Calculated properties

SrBi4S7 [Cm] by r2SCAN+rVV10 => occupation n_6s per Bi atom 2.0, mean energy of the filled bismuth 6s states measured from the valence band edge -10.04 eV, occupation n_6p per Bi atom 2.2, occupation n_3p per S atom 4.8, mean energy of the filled sulfur 3p states measured from the valence band edge -2.18 eV
GdAu2O4 [C2/c] by r2SCAN meta-GGA => occupation n_5d per Gd atom 1.1, mean energy of the filled gadolinium 5d states measured from the valence band edge -4.54 eV, occupation n_4f per Gd atom 7.1, mean energy of the filled gadolinium 4f states measured from the valence band edge -4.12 eV, occupation n_5d per Au atom 9.0, mean energy of the filled gold 5d states measured from the valence band edge -4.57 eV
DyOsB4 [Pbam] by r2SCAN meta-GGA => occupation n_5d per Dy atom 2.1, centroid of the occupied Dy 5d PDOS (E_F = 0) -4.58 eV, occupation n_5d per Os atom 6.7, centroid of the occupied Os 5d PDOS (E_F = 0) -3.74 eV, occupation n_2p per B atom 2.5, centroid of the occupied B 2p PDOS (E_F = 0) -5.19 eV
Sc2Mg2Zn15 [R-3m] by r2SCAN meta-GGA => occupation n_3d per Sc atom 2.3, centroid of the occupied Sc 3d PDOS (E_F = 0) -1.50 eV, occupation n_3d per Zn atom 10, centroid of the occupied Zn 3d PDOS (E_F = 0) -7.85 eV
ilmenite-type sodium niobate [R-3] by r2SCAN meta-GGA => occupation n_4d per Nb atom 2.5, mean energy of the filled niobium 4d states measured from the valence band edge -2.98 eV, occupation n_2p per O atom 4.9, mean energy of the filled oxygen 2p states measured from the valence band edge -1.57 eV
eta-carbide Mo6Fe6C by r2SCAN meta-GGA => occupation n_4d per Mo atom 5.2, centroid of the occupied Mo 4d PDOS (E_F = 0) -2.68 eV, occupation n_3d per Fe atom 6.7, centroid of the occupied Fe 3d PDOS (E_F = 0) -2.79 eV, occupation n_2p per C atom 3.2, centroid of the occupied C 2p PDOS (E_F = 0) -4.98 eV
SrAm2(PO4)2 [R-3m] by r2SCAN meta-GGA => occupation n_2p per O atom 5.0, mean energy of the filled oxygen 2p states measured from the valence band edge -6.74 eV
Ca2Ir3Ge4 [Cmce] by r2SCAN meta-GGA => occupation n_5d per Ir atom 8.2, centroid of the occupied Ir 5d PDOS (E_F = 0) -3.04 eV, occupation n_4s per Ge atom 1.5, centroid of the occupied Ge 4s PDOS (E_F = 0) -9.12 eV, occupation n_4p per Ge atom 3.0, centroid of the occupied Ge 4p PDOS (E_F = 0) -3.69 eV